According to LAK on r2SCAN geometries, anatase TiO2 (I41/amd) with Hf on 1.56% of the Ti sites (4.6×10²⁰ cm⁻³) (periodic array of neutral dopants, at the undoped r2SCAN lattice, no spin-orbit coupling) (remark: the same calculation in HSE06 missed its lab check) has a theoretical doping-induced band gap change between the host-like band edges of 0.018 eV.